First-principles data

Calculations on an O atom (bonded to 2 In, 1 Ga and 1 Zn; 2.91 Å from the defect) at an O vacancy (charge 0; the missing O was bonded to 3 In; nearest metals In at 1.7 Å, In at 1.8 Å, In at 2.1 Å, Zn at 3.1 Å and In at 3.2 Å) in amorphous InGaZnO4 with HSE06 on r²SCAN geometries (remark: such values missed their lab check; a learned potential made the glass) yield a C_Q(¹⁷O) of 2.09 MHz.